Formula	System	Functional	Remark	Result
β-Si₃N₄(0001) with 6.0 × 10¹⁴ cm⁻² OH and 6.0 × 10¹⁴ cm⁻² NH	reaction N-H* + Hf(NMe2)4 → N-Hf(NMe2)3* + HNMe2 (Hf(NMe2)4 = tetrakis(dimethylamido)hafnium) at a full inhibitor layer of bis(dimethylamino)dimethylsilane (bound by SiMe2(NMe2)2 + H* → SiC4H12N* + C2H7N; 2.0 per nm²), less one molecule per cell,, 10 Pa gas pressure, 1.50 nm² cell	transition-state theory on rev-vdW-DF2//r2SCAN+rVV10	not checked against measurements; an unconfirmed saddle; other bonds change too; the slab has a lower form; with estimated vibrations	log10 of the net rate per site in s⁻¹ at 150 °C, for this reaction in the absence of competing ones -15.0; log10 of the net rate per site in s⁻¹ at 250 °C, for this reaction in the absence of competing ones -12.7; log10 of the net rate per site in s⁻¹ at 350 °C, for this reaction in the absence of competing ones -11.1
amorphous Al₂O₃ with 7.2 OH/nm²	reaction O-H* + MoCl5 → O-MoCl4* + HCl at a full inhibitor layer of hexanethiol (bound by HexSH + OH* → C6H13S* + H2O; 4.5 per nm²), less one molecule per cell,, 10 Pa gas pressure, 1.11 nm² cell	transition-state theory on r2SCAN+rVV10	not checked against measurements; one patch of a glass that a learned potential made; the slab has a lower form; with estimated vibrations	log10 of the net rate per site in s⁻¹ at 250 °C, for this reaction in the absence of competing ones -9.9; log10 of the net rate per site in s⁻¹ at 400 °C, for this reaction in the absence of competing ones -8.2; log10 of the net rate per site in s⁻¹ at 550 °C, for this reaction in the absence of competing ones -7.1
amorphous SiO₂ with 4.1 OH/nm²	reaction O-H* + MoCl5 → O-MoCl4* + HCl at a full inhibitor layer of phenylphosphonic acid (bound by PhPO3H2 + OH* → PC6H6O3* + H2O; 3.4 per nm²), less one molecule per cell,, 10 Pa gas pressure, 1.45 nm² cell	transition-state theory on rev-vdW-DF2//r2SCAN+rVV10	not checked against measurements; from a constrained structure, not a true saddle; one patch of a glass that a learned potential made; the slab has a lower form; with estimated vibrations	log10 of the net rate per site in s⁻¹ at 250 °C, for this reaction in the absence of competing ones -9.6; log10 of the net rate per site in s⁻¹ at 400 °C, for this reaction in the absence of competing ones -6.5; log10 of the net rate per site in s⁻¹ at 550 °C, for this reaction in the absence of competing ones -5.4
clean (111) surface of copper	reaction MoCl5 → MoCl4* + Cl* at a full inhibitor layer of ethanol (bound by EtOH → C2H5O* + ½ H2; 4.7 per nm²), 10 Pa gas pressure, 1.48 nm² cell	transition-state theory on optB88-vdW//r2SCAN+rVV10	not checked against measurements; an unconfirmed saddle; the inhibitors move aside, over an unknown barrier; the product can fall back, so it assumes a further step that takes 1 s; with estimated vibrations	log10 of the net rate per site in s⁻¹ at 250 °C, for this reaction in the absence of competing ones -4.5; log10 of the net rate per site in s⁻¹ at 400 °C, for this reaction in the absence of competing ones -3.4; log10 of the net rate per site in s⁻¹ at 550 °C, for this reaction in the absence of competing ones -3.1
amorphous HfO₂ with 6.7 OH/nm²	reaction C6H11* + H2 → C6H12 + H* at a full inhibitor layer of 3-hexyne (bound by hexyne + H* → C6H11*; 2.5 per nm²), 10 Pa gas pressure, 1.19 nm² cell	transition-state theory on rev-vdW-DF2//r2SCAN+rVV10	r2SCAN+rVV10 missed its lab check on layers' densities and losses; a higher saddle may lie on the way; one patch of a glass that a learned potential made; with estimated vibrations	log10 of the net rate per site in s⁻¹ at 150 °C, for this reaction in the absence of competing ones -30.8; log10 of the net rate per site in s⁻¹ at 250 °C, for this reaction in the absence of competing ones -24.4; log10 of the net rate per site in s⁻¹ at 350 °C, for this reaction in the absence of competing ones -20.0; log10 of the net rate per site in s⁻¹ at 450 °C, for this reaction in the absence of competing ones -16.8
hydroxylated m-ZrO₂(1̄11) with 4.5 bridging OH/nm²	reaction O-H* + Hf(MeCp)2Me2 → O-Hf(MeCp)2Me* + CH4 (Hf(MeCp)2Me2 = dimethylbis(methylcyclopentadienyl)hafnium), 10 Pa gas pressure, 1.33 nm² cell	transition-state theory on ωB97M-V//r2SCAN+rVV10	r2SCAN+rVV10 missed its lab check on sticking probabilities; a lower path may exist	log10 of the net rate per site in s⁻¹ at 150 °C, for this reaction in the absence of competing ones 3.7; log10 of the net rate per site in s⁻¹ at 250 °C, for this reaction in the absence of competing ones 2.8; log10 of the net rate per site in s⁻¹ at 350 °C, for this reaction in the absence of competing ones 2.0; log10 of the net rate per site in s⁻¹ at 450 °C, for this reaction in the absence of competing ones 1.4
amorphous TiO₂ with 4.1 OH/nm²	reaction MoCl5 → MoCl4* + Cl* at a full inhibitor layer of ethanol (bound by EtOH + OH* → C2H5O* + H2O; 4.1 per nm²), less one molecule per cell,, 10 Pa gas pressure, 1.46 nm² cell	transition-state theory on rev-vdW-DF2//r2SCAN+rVV10	not checked against measurements; from a constrained structure, not a true saddle; one patch of a glass that a learned potential made; the constraint may raise the top; the product can fall back, so it assumes a further step that takes 1 s; with estimated vibrations	log10 of the net rate per site in s⁻¹ at 250 °C, for this reaction in the absence of competing ones 2.3; log10 of the net rate per site in s⁻¹ at 400 °C, for this reaction in the absence of competing ones -1.3; log10 of the net rate per site in s⁻¹ at 550 °C, for this reaction in the absence of competing ones -3.6
pristine (100) surface of TiN	reaction [Cl]* + Ru(EtCp)2 → EtCp* + [Cl]Ru(EtCp) (Ru(EtCp)2 = bis(ethylcyclopentadienyl)ruthenium) at a full inhibitor layer of trichloro(propyl)silane (bound by Si(nPr)Cl3 → SiC3H7Cl2* + Cl*; 1.7 per nm²), less one molecule per cell,, 10 Pa gas pressure, 1.78 nm² cell	transition-state theory on rev-vdW-DF2//r2SCAN+rVV10	not checked against measurements; no saddle was found; the products lie above the transition state; with estimated vibrations	log10 of the net rate per site in s⁻¹ at 150 °C, for this reaction in the absence of competing ones -33.7; log10 of the net rate per site in s⁻¹ at 250 °C, for this reaction in the absence of competing ones -25.3; log10 of the net rate per site in s⁻¹ at 350 °C, for this reaction in the absence of competing ones -20.8
bare W(110)	reaction MoCl5 → MoCl5* (between the inhibitors) at a full inhibitor layer of 1-hexene (bound by BuCHCH2 → C6H11* + ½ H2; 3.4 per nm²), 1.48 nm² cell, gas at 10 Pa	transition-state theory on optB88-vdW//r2SCAN+rVV10	not checked against measurements; from a constrained structure, not a true saddle; the adsorbed precursor is ionized, so this holds only at about one per cell; the inhibitors move aside, over an unknown barrier; the top may be a constrained point on the way into the layer; with estimated vibrations	log10 of the net rate per site in s⁻¹ at 250 °C, for this reaction in the absence of competing ones 3.2; log10 of the net rate per site in s⁻¹ at 400 °C, for this reaction in the absence of competing ones 4.1; log10 of the net rate per site in s⁻¹ at 550 °C, for this reaction in the absence of competing ones 4.0
clean (0001) surface of ruthenium	reaction C5H9O2* → C5H9O* + O* at a full inhibitor layer of pivalic acid (bound by tBuCOOH → C5H9O2* + ½ H2; 3.8 per nm²), 1.57 nm² supercell	transition-state theory on rev-vdW-DF2//r2SCAN+rVV10	r2SCAN+rVV10 missed its lab check on layers' densities and losses; faster ways of decomposing weren't searched; the loss may only thin the layer; the product can fall back, so it assumes a further step that takes 1 s; the products may lie far above their lowest places	log10 of the net rate per site in s⁻¹ at 150 °C, for this reaction in the absence of competing ones -5.2; log10 of the net rate per site in s⁻¹ at 250 °C, for this reaction in the absence of competing ones -4.2; log10 of the net rate per site in s⁻¹ at 350 °C, for this reaction in the absence of competing ones -3.5; log10 of the net rate per site in s⁻¹ at 450 °C, for this reaction in the absence of competing ones -3.1
AlN(0001) with 75% of the surface Al atoms bearing NH₂ and 25% bearing NH₃	reaction BuPO3H2 → PC4H10O3* + H* (BuPO3H2 = butylphosphonic acid), 10 Pa gas pressure, 1.00 nm² cell	transition-state theory on HSE06-D3(BJ)//r2SCAN+rVV10	r2SCAN+rVV10 missed its lab check on sticking probabilities; no saddle was found; the polar slab has an unscreened field; the product can fall back, so it assumes a further step that takes 1 s	log10 of the net rate per site in s⁻¹ at 150 °C, for this reaction in the absence of competing ones 2.2; log10 of the net rate per site in s⁻¹ at 250 °C, for this reaction in the absence of competing ones -1.2; log10 of the net rate per site in s⁻¹ at 350 °C, for this reaction in the absence of competing ones -3.6; log10 of the net rate per site in s⁻¹ at 450 °C, for this reaction in the absence of competing ones -5.2
clean (110) surface of molybdenum	reaction Ru(tmm)(CO)3 → Ru(tmm)(CO)2* + CO* (Ru(tmm)(CO)3 = tricarbonyl(trimethylenemethane)ruthenium), 10 Pa gas pressure, 1.12 nm² cell	transition-state theory on r2SCAN+rVV10	this method missed its lab check on sticking probabilities; a lower path may exist; the adsorbed molecule has a nearly broken bond; the product can fall back, so it assumes a further step that takes 1 s	log10 of the net rate per site in s⁻¹ at 150 °C, for this reaction in the absence of competing ones 2.7; log10 of the net rate per site in s⁻¹ at 250 °C, for this reaction in the absence of competing ones 2.3; log10 of the net rate per site in s⁻¹ at 350 °C, for this reaction in the absence of competing ones 2.1; log10 of the net rate per site in s⁻¹ at 450 °C, for this reaction in the absence of competing ones 1.9